DFT results

With r2SCAN+rVV10, we obtain for the (11-20) BeCdSSe surface (P3m1) (thickness t = 9.5 Å) (remark: doubtful: it includes the strain energy of another functional's geometry) a surface energy of 0.15 J/m2.
With WC, we obtain for MgCdHgZnS4 (I-4) a harmonic mean of the directional hole effective masses of 0.415 m_e.
With WC, we obtain for Cu substituting for Ti in TiRh3 (Pm-3m) (1 in 8) a DOS near EF (about ±0.4 eV) of 0.963 states/eV per atom.
Calculations on the neutral point defect V_Ga (site 4 of 4) in Ga2AlP3 (Pm) (24-atom supercell) with mBEEF (remark: doubtful: the moment doesn't fit the electron count, so bands are partly filled on this k-mesh) yield a total spin moment per cell of 1.469 μ_B and a largest single-site spin moment (m_max) of 0.182 μ_B.
With LAK, we obtain for Mn4RhAu3Sb4 (P-43m) a cell volume per atom of 22.3 Å3/atom.
Calculations on the point defect Se_P (site 2 of 2) in InGa2PAs2 (P3m1) (on 1 of 8 sublattice sites) with r²SCAN yield a length of lattice vector a of 4.075 Å, a c-axis lattice parameter of 20.08 Å, a mean dopant–neighbour distance over the 4 closest atoms of 2.610 Å and a per-atom volume change ΔV/V0 of 1.349 %.
Calculations on HfTaSeTeS2 (Pm) with HSE (remark: doubtful: it includes the strain energy of another functional's geometry) yield an E_mix (ref. HfTaSeTe3 and HfTaSeS3, both Pm) of 21.71 meV per atom.
With BLYP, we obtain for the (11-20) ordered CdS0.4Se0.6 surface (R3m) (thickness t = 8.5 Å) a calculated band gap Eg of 1.40 eV.
With LDA, we obtain for the (001) NiCu3 surface (Pmmn) (thickness t = 8.6 Å) a DOS near EF (about ±0.2 eV) of 0.475 states/eV per atom.
With r2SCAN+SOC, we obtain for Cd substituting for Ca in Ca2Pd6As3 (P31m) (1 in 6) a DOS near EF (about ±0.4 eV) of 0.322 states/eV per atom.
Calculations on a (110) surface slab of NiAu2Zn (about 8 Å thick, with silver in place of the outermost gold) with rev-vdW-DF2 yield a DOS near EF (about ±0.2 eV) of 0.495 states/eV per atom.
Calculations on the (101) HfTa4Si3 surface (I4/mcm) (thickness t = 11.3 Å) with r2SCAN+SOC yield a DOS near EF (about ±0.2 eV) of 0.569 states/eV per atom.
With optB88-vdW, we obtain for the (11-20) HfZrCN surface (P3m1) (thickness t = 8.0 Å) (remark: doubtful: it includes the strain energy of another functional's geometry) a surface energy of 3.03 J/m2.
Calculations on the point defect Zn_Co in ZrIrCo4 (F-43m) (on 1 of 16 sublattice sites) with r²SCAN (remark: doubtful: it includes the strain energy of another functional's geometry) yield a substitution energy E_sub of 0.07 eV.
With rev-vdW-DF2, we obtain for the point defect Cd_Au (next to 8 Au, 3 In and 1 Pd) in PdAu3In2 (C2/m) (on 1 of 18 sublattice sites) a DOS near EF (about ±0.4 eV) of 0.321 states/eV per atom.
Calculations on the neutral point defect In_Cu in Y3Cu2In3 (P31m) (24-atom supercell) with r2SCAN+SOC yield a DOS near EF (about ±0.4 eV) of 0.553 states/eV per atom.
With GGA-PBEsol, we obtain for the neutral point defect V_Sn in Mg3ZnSn2O8 (Imm2) (28-atom supercell) a total spin moment per cell of 4 μ_B and a largest single-site spin moment (m_max) of 0.701 μ_B.
Calculations on the point defect Cl_Se (site 7 of 8) in Mg3Cd2Zn3Se8 (Pm) (on 1 of 16 sublattice sites) with r²SCAN yield a calculated largest Eg near the Fermi energy of 1.591 eV and a calculated occupied-unoccupied gap of 0.000 eV.
Calculations on the neutral point defect F_i in InGaAlSb3 (P3m1) (pure-element reservoirs, 36-atom supercell) with LDA (remark: doubtful: it includes the strain energy of another functional's geometry) yield a formation enthalpy of -3.45 eV.
Calculations on delafossite CuGaO2 with TM yield a ΔEf of -1.37 eV atom⁻¹.
With GGA-PBEsol, we obtain for CdGeTeO6 (P312) a calculated band gap Eg of 1.88 eV.
With r2SCAN+SOC, we obtain for the point defect Cd_In in Pt9ZnIn2 (P4/mmm) (on 1 of 4 sublattice sites) (remark: doubtful: it includes the strain energy of another functional's geometry) a substitution energy E_sub of 0.79 eV.
Calculations on a (101) surface slab of Mg2HfZn3 (~12 Å thick ({310} of the parent cubic lattice)) with r²SCAN yield a DOS near EF (about ±0.2 eV) of 0.483 states/eV per atom.
Calculations on the neutral point defect Hf_i in ordered HfSe0.5Te1.5 (P-3m1) (pure-element reservoirs, 36-atom supercell) with LDA (remark: doubtful: it includes the strain energy of another functional's geometry) yield a formation enthalpy of -0.72 eV.
With r²SCAN, we obtain for the (110) Ti2MoNi surface (P4/mmm) (thickness t = 8.7 Å) a DOS near EF (about ±0.2 eV) of 0.984 states/eV per atom.
With HISS+SOC, we obtain for the neutral point defect V_S (6-fold site) in a sheet of Sb2STe2 (40-atom supercell) (remark: doubtful: the cells may differ in a second way, such as a distortion that only some of them made, so their differences needn't come from the stated change) a calculated largest Eg near the Fermi energy of 1.465 eV and a calculated occupied-unoccupied gap of 1.465 eV.
With MACE-MPA-0 (machine-learned potential), we obtain for Co2Pt7 (Fmmm) (remark: without LO-TO splitting) a highest-frequency Γ mode without LO–TO splitting of 196 cm⁻¹.
With LDA, we obtain for BaIrGa2 (R-3m) (remark: doubtful: it includes the strain energy of another functional's geometry) a ΔEf of -0.48 eV atom⁻¹.
Calculations on In substituting for Sn (site 6 of 6) in Sn6CGe5 (P1) (1 in 12) with HISS yield a DOS near EF (about ±0.4 eV) of 0.118 states/eV per atom.
Calculations on Ru2AlSi (P4/mmm) with PBEsol+DMFT yield a largest long-lived d-shell local moment in the paramagnetic state of 0.061 μ_B and a largest instantaneous d-shell magnetic moment of 1.379 μ_B.
With GGA-PBEsol, we obtain for the (010) Na2TiNi2S4 surface (C2/m) (thickness t = 5.2 Å) a workfunction of 4.15 eV.
Calculations on ordered Ta0.5Nb0.5W2 (P-3m1) with MACE-MPA-0 (machine-learned potential) yield a lowest zone-centre optic mode frequency (negative when imaginary) of 143.9 cm⁻¹.